[Stillinger-Weber (force field)] trigonal Cd3HgZn2S6 (space group P3m1): elastic constant C44 = 30.68 GPa, Poisson's ratio (Hill average) = 0.294, longitudinal speed of sound in a polycrystal = 4.899 km/s, transverse speed of sound in a polycrystal = 2.647 km/s, elastic Debye temperature = 309.1 K
[GGA-PBEsol] CuSiPS (space group R3m): elastic constant C44 = 43.71 GPa, Poisson's ratio (Hill average) = 0.297, longitudinal speed of sound in a polycrystal = 6.642 km/s, transverse speed of sound in a polycrystal = 3.569 km/s, elastic Debye temperature = 457.6 K
[PET-MAD-S 1.6 (machine-learned potential)] hexagonal V4B2SnGe (space group P-6m2): elastic constant C44 = 148.3 GPa, Poisson's ratio (Hill average) = 0.209, longitudinal speed of sound in a polycrystal = 6.636 km/s, transverse speed of sound in a polycrystal = 4.023 km/s, elastic Debye temperature = 561.9 K
[PET-OMAD-S (machine-learned potential)] tetragonal TiNb5In2 (space group I4/mmm): elastic constant C44 = 62.24 GPa, Poisson's ratio (Hill average) = 0.343, longitudinal speed of sound in a polycrystal = 4.821 km/s, transverse speed of sound in a polycrystal = 2.355 km/s, elastic Debye temperature = 299.2 K
[PET-OMat-S (machine-learned potential)] tetragonal HfRuCoP2 (space group I-4m2): elastic constant C44 = 53.53 GPa, Poisson's ratio (Hill average) = 0.348, longitudinal speed of sound in a polycrystal = 5.517 km/s, transverse speed of sound in a polycrystal = 2.664 km/s, elastic Debye temperature = 373.1 K
[MACE-MPA-0 (machine-learned potential)] rhombohedral LiLuC2O6 (space group R-3): elastic constant C44 = 16.18 GPa, Poisson's ratio (Hill average) = 0.302, longitudinal speed of sound in a polycrystal = 4.510 km/s, transverse speed of sound in a polycrystal = 2.403 km/s, elastic Debye temperature = 363.3 K
[MACE-MPA-0 (machine-learned potential)] tetragonal TaPd2 (space group I4/mmm): elastic constant C44 = 95.92 GPa, Poisson's ratio (Hill average) = 0.355
[MACE-MPA-0 (machine-learned potential)] trigonal CsKPH (space group P3m1): elastic constant C44 = 1.68 GPa, Poisson's ratio (Hill average) = 0.390, longitudinal speed of sound in a polycrystal = 2.353 km/s, transverse speed of sound in a polycrystal = 0.998 km/s, elastic Debye temperature = 104.6 K
[PET-OMAD-S (machine-learned potential)] HfTiB4 (space group P6/mmm): elastic constant C44 = 227.8 GPa, Poisson's ratio (Hill average) = 0.118, longitudinal speed of sound in a polycrystal = 8.043 km/s, transverse speed of sound in a polycrystal = 5.293 km/s, elastic Debye temperature = 827.5 K
[HSE06] rhombohedral NaCa2InBr6 (space group R3): elastic constant C44 = 10.00 GPa, Poisson's ratio (Hill average) = 0.332, longitudinal speed of sound in a polycrystal = 3.033 km/s, transverse speed of sound in a polycrystal = 1.522 km/s, elastic Debye temperature = 156.9 K
[PET-OMat-S (machine-learned potential)] hexagonal Ti4MgC2P (space group P-6m2): elastic constant C44 = 42.45 GPa, Poisson's ratio (Hill average) = 0.266
[MACE-MPA-0 (machine-learned potential)] tetragonal NaBZrO4 (space group I-4): elastic constant C44 = 11.69 GPa, Poisson's ratio (Hill average) = 0.301, longitudinal speed of sound in a polycrystal = 4.928 km/s, transverse speed of sound in a polycrystal = 2.629 km/s, elastic Debye temperature = 359.9 K
[SevenNet-l3i5 (machine-learned potential)] tetragonal YHfIr2 (space group P4/mmm): elastic constant C44 = 28.40 GPa, Poisson's ratio (Hill average) = 0.406, longitudinal speed of sound in a polycrystal = 3.729 km/s, transverse speed of sound in a polycrystal = 1.485 km/s, elastic Debye temperature = 187.1 K
[PET-OMat-S+D3(BJ) (machine-learned potential)] trigonal SnHfSSe3 (space group P3m1): elastic constant C44 = 12.78 GPa, Poisson's ratio (Hill average) = 0.236
[PET-OMat-S (machine-learned potential)] tetragonal AgAl2AsSe2 (space group I-4m2): elastic constant C44 = 27.95 GPa, Poisson's ratio (Hill average) = 0.314, longitudinal speed of sound in a polycrystal = 4.430 km/s, transverse speed of sound in a polycrystal = 2.308 km/s, elastic Debye temperature = 263.7 K
[PET-OMAD-S (machine-learned potential)] rhombohedral Rb3AuSeS (space group R3c): elastic constant C44 = 7.28 GPa, Poisson's ratio (Hill average) = 0.313, longitudinal speed of sound in a polycrystal = 2.513 km/s, transverse speed of sound in a polycrystal = 1.312 km/s, elastic Debye temperature = 131.9 K
[PET-OMat-S+D3(BJ) (machine-learned potential)] tetragonal Ba5Se4Te (space group I4/m): elastic constant C44 = 13.37 GPa, Poisson's ratio (Hill average) = 0.263, longitudinal speed of sound in a polycrystal = 3.566 km/s, transverse speed of sound in a polycrystal = 2.022 km/s, elastic Debye temperature = 200.2 K
[GGA-PBEsol] hexagonal InAlO2 (space group P6_3/mmc): elastic constant C44 = 55.18 GPa, Poisson's ratio (Hill average) = 0.252, longitudinal speed of sound in a polycrystal = 6.817 km/s, transverse speed of sound in a polycrystal = 3.925 km/s, elastic Debye temperature = 571.1 K
[MACE-MPA-0 (machine-learned potential)] trigonal Y3PBi2 (space group P-3m1): elastic constant C44 = 50.89 GPa, Poisson's ratio (Hill average) = 0.258, longitudinal speed of sound in a polycrystal = 3.908 km/s, transverse speed of sound in a polycrystal = 2.232 km/s, elastic Debye temperature = 242.3 K
[r²SCAN] cubic RhPTe (space group P2_13): elastic constant C44 = 78.43 GPa, Poisson's ratio (Hill average) = 0.227, longitudinal speed of sound in a polycrystal = 5.860 km/s, transverse speed of sound in a polycrystal = 3.485 km/s, elastic Debye temperature = 433.8 K
[SevenNet-0 (machine-learned potential)] hexagonal Ni3In2Bi (space group P6/mmm): elastic constant C44 = 25.83 GPa, Poisson's ratio (Hill average) = 0.385, longitudinal speed of sound in a polycrystal = 3.922 km/s, transverse speed of sound in a polycrystal = 1.694 km/s, elastic Debye temperature = 216.9 K
[PET-OMAD-S+D3(BJ) (machine-learned potential)] rhombohedral Li2ZrI6 (space group R-3): elastic constant C44 = 11.28 GPa, Poisson's ratio (Hill average) = 0.228
[MACE-MPA-0 (machine-learned potential)] tetragonal ScV3Ru4 (space group P4/mmm): elastic constant C44 = 88.75 GPa, Poisson's ratio (Hill average) = 0.323, longitudinal speed of sound in a polycrystal = 6.277 km/s, transverse speed of sound in a polycrystal = 3.207 km/s, elastic Debye temperature = 441.5 K
[BEEF-vdW] cubic MgTiIrRh (space group F-43m): elastic constant C44 = 92.22 GPa, Drude plasma energy (mean over directions) = 1.899 eV, resistivity times mean free path, ρλ (mean over directions) = 63.17 10⁻¹⁶ Ω m², Poisson's ratio (Hill average) = 0.279, longitudinal speed of sound in a polycrystal = 5.346 km/s, transverse speed of sound in a polycrystal = 2.960 km/s
[PET-MAD-S 1.6 (machine-learned potential)] K2AgAuH6 (space group I4/mmm): elastic constant C44 = 20.80 GPa, highest zone-centre vibration of the computed cell = 1788 cm⁻¹, energy of mixing from KAuH3 and KAgH3 in the I4/mmm structure = -33.63 meV/atom, Poisson's ratio (Hill average) = 0.176, longitudinal speed of sound in a polycrystal = 3.250 km/s, transverse speed of sound in a polycrystal = 2.039 km/s
[PET-MAD-S 1.6 (machine-learned potential)] Ga5N3P2 (space group R3m): elastic constant C44 = 64.46 GPa, Poisson's ratio (Hill average) = 0.263, Vickers hardness (empirical estimate) = 10.74 GPa, longitudinal speed of sound in a polycrystal = 6.558 km/s, transverse speed of sound in a polycrystal = 3.717 km/s, elastic Debye temperature = 503.5 K
[PET-OMat-S (machine-learned potential)] tetragonal GaAl6Sb7 (space group I-4m2): elastic constant C44 = 36.36 GPa, Poisson's ratio (Hill average) = 0.257, Vickers hardness (empirical estimate) = 4.276 GPa, longitudinal speed of sound in a polycrystal = 4.508 km/s, transverse speed of sound in a polycrystal = 2.579 km/s, elastic Debye temperature = 273.9 K
[PET-MAD-S 1.6 (machine-learned potential)] rhombohedral CdZn4SeTe4 (space group R3m): elastic constant C44 = 19.33 GPa, Poisson's ratio (Hill average) = 0.293, longitudinal speed of sound in a polycrystal = 3.678 km/s, transverse speed of sound in a polycrystal = 1.989 km/s, elastic Debye temperature = 216.2 K
[SevenNet-l3i5 (machine-learned potential)] Au2Cu3In (space group P-6m2): elastic constant C44 = 14.99 GPa, Poisson's ratio (Hill average) = 0.449, longitudinal speed of sound in a polycrystal = 3.275 km/s, transverse speed of sound in a polycrystal = 0.993 km/s, elastic Debye temperature = 133.0 K
[SevenNet-l3i5 (machine-learned potential)] rhombohedral AuSbF6 (space group R-3): elastic constant C44 = 4.32 GPa, Poisson's ratio (Hill average) = 0.336, longitudinal speed of sound in a polycrystal = 1.576 km/s, transverse speed of sound in a polycrystal = 0.784 km/s, elastic Debye temperature = 101.2 K
[PET-OMat-S (machine-learned potential)] tetragonal Cr2Sn (space group I4/mmm): elastic constant C44 = 61.03 GPa, Poisson's ratio (Hill average) = 0.280, longitudinal speed of sound in a polycrystal = 4.662 km/s, transverse speed of sound in a polycrystal = 2.575 km/s, elastic Debye temperature = 348.6 K
[GGA-PBEsol] Ba2GaAl (space group R3m): elastic constant C44 = 2.67 GPa, Poisson's ratio (Hill average) = 0.284